Calculated properties

* Ca₆P₃N [R-3]: r²SCAN+rVV10 hole mass (in the ab plane) 2.7 m_e, hole mass (along c) 2.5 m_e
* Rb2LiGaSb2 [Ibam]: r²SCAN+rVV10 hole mass (along a) 0.35 m_e, hole mass (along c) 0.68 m_e, hole mass (along b) 10 m_e